Simulation summary

r²SCAN gives a (10-11) slab of trigonal calcium zinc antimonide (CaZn₂Sb₂) (No. 164) (t_film = 10.4 Å) an electron affinity of 3.52 eV.
r²SCAN gives monoclinic In₂Al₅GaAs₅N₃ (No. 6) a mean nearest-neighbour (NN) separation for gallium of 2.170 Å and a mean nearest-neighbour (NN) separation for aluminum of 1.933 Å.
PBEsol predicts that CoAl3 (Pm-3m) has a unit cell dimension a of 3.768 Å, a ρ of 4.343 g/cc, a mean nearest-neighbour distance of 2.664 Å and a shortest nearest-neighbor distance of 2.664 Å.
PBE predicts that monoclinic GaAl₅PAs₅ (No. 6) has a heat of formation of -0.48 eV atom⁻¹.
HSE06@PBE gives a (010) slab of orthorhombic silver thallium telluride (AgTlTe) (No. 62) (t_film = 4.9 Å) (remark: doubtful: the cells may differ in a second way, such as a distortion that only some of them made, so their differences needn't come from the stated change) an electron affinity of 3.06 eV.
MACE-MPA-0 (machine-learned potential) predicts that orthorhombic Ti-Mo-Cu compound TiMoCu₂ (No. 31) (remark: without LO-TO splitting) has a highest phonon wavenumber at q = 0 (without LO–TO splitting) of 227 1/cm.
PBEsol predicts that a (001) slab of karrooite (magnesium dititanate) (t_film = 5.0 Å) has an ionization potential (IP) of 6.00 eV.
PBEsol gives SnGe5C6 (Cm) a V/N of 12.6 Å3/atom.
HSE06@PBE predicts that tetragonal stannous fluoride (SnF₂) (No. 92) has a calculated maximum gap around the Fermi energy of 4.118 eV and a calculated HOMO-LUMO gap of 4.118 eV.
In experiments on bulk AgGaSe2 (chalcopyrite, I-42d), the band gap is 1.8 eV (298 K, direct). PBEsol predicts that the chalcopyrite silver gallium selenide (110) surface (t_film = 4.2 Å) has a calculated direct band gap of 2.384 eV.
r²SCAN gives cubic Y-In-Cu compound Y₄InCu₃ (No. 229) a bulk modulus B of 70 GPa.
HSE06 gives Bi on the Sb site in monoclinic Ga₄Al₂As₅Sb (No. 6) (substitution level 1/4) a calculated maximum gap around the Fermi energy of 0.907 eV and a calculated HOMO-LUMO gap of 0.907 eV.